Calculated properties

a free-standing (101) film of 6 cation layers cut from anatase (I41/amd) TiO2, 2×1 cell, bare, doped with 1 Mg for Ti and 1 O vacancy per 39 Å² cell, dopants in the second cation layer by LDA on r2SCAN+rVV10 geometries (remark: the same calculation in r2SCAN+rVV10 missed its lab check) -> magnesium segregation energy relative to the mid-slab position, negative values favorable -0.064 eV per Mg
β-Ga2O3 in C2/m, Fe on Ga's site next to Li on Ga's site, charge -1, spin 2, on the Ga site with 4 O at a mean 1.84 Å and the Ga site with 6 O at a mean 2.00 Å, about C1 symmetry, nucleus: O with 1 Fe at 1.70 Å, 1 Ga at 2.03 Å and 1 Li at 2.09 Å, 1.7 Å from the atom with the most spin by PBEsol on HSE06 geometries -> isotropic ¹⁷O hyperfine constant A_iso -4.95 MHz, anisotropic ¹⁷O hyperfine coupling constant b (A∥ = a + 2b) 9.18 MHz, quadrupolar coupling constant χ of oxygen-17 -4.26 MHz, Voronoi spin population of the atom 0.301 electrons
a free-standing (110) film of 8 cation layers cut from monoclinic (P21/c) Hf0.5Zr0.5O2, Hf and Zr in alternate planes, with 3 HF taken up on each face per 38 Å² cell by r2SCAN+rVV10 (remark: not checked against measurements; sensitive to the arrangement of H) -> CN_eff (cation layer 1 from the higher-E_vac side) 6.5, CN_eff (cation layer 2 from the higher-E_vac side) 6.7, CN_eff (cation layer 3 from the higher-E_vac side) 6.7, CN_eff (cation layer 4 from the higher-E_vac side) 6.7, CN_eff (cation layer 5 from the higher-E_vac side) 6.8, CN_eff (cation layer 6 from the higher-E_vac side) 6.7
baddeleyite-type HfO2, sulfur-tungsten pair (S_O–W_Hf), charge 0, spin 1, on the O site with 3 Hf at a mean 2.08 Å, about C1 symmetry, nucleus: Hf with 7 O at 2.04 to 2.26 Å, 3.35 Å from the atom with the most spin by PBEsol on HSE06 geometries (remark: hardly checked against measurements for such a metal; the isotropic part lacks core polarization) -> ¹⁷⁷Hf isotropic hyperfine parameter a_iso 6.12 MHz, axial part (A∥ − A_iso)/2 of the ¹⁷⁷Hf hyperfine tensor 0.25 MHz
F-terminated α-quartz SiO2(0001) (9.7 F/nm²), etch step (*O)SiF3 + ClF3(g) → *OClF2 + SiF4(g) (ClF3 breaking the last Si-O back bond; once the site has reacted with 1 HF), 1.44 nm² surface cell by HSE06-D3(BJ)//r2SCAN+rVV10 (remark: one edge is a state of the slab's back) -> calculated thin-slab bandgap (before the etch step, surface states included) 7.73 eV, vacuum-referenced highest occupied eigenvalue of the slab prior to the step -10.20 eV, vacuum-referenced lowest unoccupied eigenvalue of the slab prior to the step -2.46 eV, calculated band gap Eg of the thin slab after reaction (surface states included, any gas-phase product removed) 5.06 eV, E_HOMO of the reacted slab (E_vac = 0, any gas product removed) -10.04 eV, E_LUMO − E_vac of the slab (after the step, any gaseous product desorbed) -4.98 eV
bare TiN(100), ordered monolayer of the alkyne C12H5F17 (R-C≡CH → RCC* + ½ H2, R = 1H,1H,2H,2H-perfluorodecyl), 3.2 molecules per nm², 2 per cell by rev-vdW-DF2 (remark: not checked against measurements) -> average reaction energy per adsorbate (uncoated surface and gas as reference, negative = favourable) -0.94 eV, area-normalized reaction energy with respect to the uncoated substrate and the vapor (negative values favorable) -3.0 eV/nm², work function of the surface without the monolayer 3.18 eV
Cl diffusion along the Σ3 (110) twist grain boundary in bcc Mo by DFT (r2SCAN) (remark: this method missed its lab check) -> segregation energy, E_seg, with respect to the most stable bulk site in Mo (negative for attraction) -0.61 eV
RuCl4(ads) on RuAl(110) with Al/Ru termination by detailed balance with unit sticking on rev-vdW-DF2 (remark: this method missed its lab check on binding energies) -> lg(k_des/s⁻¹) at T = 200 °C -43.6, lg(k_des/s⁻¹) at T = 300 °C -32.8, lg(k_des/s⁻¹) at T = 400 °C -25.3
fluorinated α-Al2O3(0001) with 10.2 F/nm², reaction Al(OH)2* + F* + H2O(g) → Al(OH)3* + HF(g) at a top Al atom (originally bonded to 3 F and 3 O), on a reconstructed surface, cell area 1.37 nm² by rev-vdW-DF2//r2SCAN+rVV10 (remark: not checked against measurements; a state may be metastable; the surface has many rebuilt forms, and lower ones may exist) -> reaction energy of the ligand's uptake -0.02 eV
AlN, hafnium-vacancy pair (Hf_Al–V_N), charge -2, atom: Al with 3 N at 1.97 to 1.98 Å, 1.8 Å from the defect by r2SCAN ΔSCF (remark: such values missed their lab check, which had only other elements) -> Al 2p binding energy shift with respect to the pristine bulk -2.10 eV, initial-state contribution to the Al 2p core-level shift relative to the perfect crystal -1.52 eV, final-state contribution to the Al 2p core-level shift relative to the perfect crystal -0.58 eV
2L WSSe (SWSe–SeWS, AbA BcB stacking), biaxially strained by +2%, stacking written from the bottom layer up, anion sites capitalized by HSE06 on r2SCAN+rVV10 geometries (remark: not checked against measurements) -> calculated bandgap energy 1.5 eV
bilayer of a-HfO2 on top of a-InGaZnO4, O atom (bonded to 2 Ga at 1.88 to 2.06 Å, 1 In at 2.22 Å and 1 Zn at 2.29 Å; 4.7 Å from the defect's centre; 1.6 Å into the amorphous InGaZnO4 from the interface) at a Ga vacancy with added 2 H (charge -1; 4.0 Å into the amorphous InGaZnO4 from the interface) in a stack by hybrid DFT (HSE06) (remark: one small model of the interface; includes a wider rearrangement of the stack; the passivant doesn't stay bonded at the defect) -> O IAO charge (ground state) -0.86 e
the reaction Mo(NH3)Cp2* → Mo(NH3)(Cp)* + (Cp)* on Mo/N-terminated β-Mo2N(001) by r2SCAN+rVV10//rev-vdW-DF2 (remark: the same calculation in rev-vdW-DF2 missed its lab check; an adsorbate's ring lies on the surface, and has nearly left its metal; the barrier may be far too high, as the path may not begin at the reactant's lowest pose; no saddle was found on the path) -> peak energy of the proposed reaction pathway with respect to the adsorbed reactant 0.57 eV
hydroxylated rutile SnO2(110) with terminal OH groups at 4.7 per nm² and bridging OH groups at 4.7 per nm², Ga atom (in C2H6GaO; bonded to O and C, and to 2 O of the surface) of the adsorbed product of the step O-GaEt2* + H2O → O-GaEt(OH)* + C2H6 (earlier: GaEt3 binds at O-H and loses Et as C2H6), 0.78 nm⁻² coverage by r2SCAN ΔSCF on r2SCAN+rVV10 geometries (remark: its lab check passed, but had no case like this; its calibration, in a metal, may not carry over; the product may have lower forms) -> EB(Ga 2p3/2) (adsorbate-free surface E_vac = 0, calibrated to one experimental line) 1122.70 eV
vacant O site near the junction of SiO2 with the (001) surface of Si, 1.1 Å into the a-SiO2 from interface 1 by hybrid DFT (HSE06) (remark: one site in one model; one charge is only metastable; this method missed its lab check) -> thermodynamic transition level ε(+2/0) relative to the Si valence band maximum -0.67 eV, thermodynamic transition level ε(+1/0) relative to the Si valence band maximum -1.91 eV
SrO in Fm-3m, (111) surface, 17.9 Å slab, with a stepped cut in a cell of 7.30 × 7.30 Å at 60°, on one of the slab's two faces, for the Sr atom 1.21 Å below the outermost atom by DFT (r2SCAN) (remark: may depend on the slab's thickness) -> Bader charge 1.49 e, minimum Sr-O distance 2.296 angstrom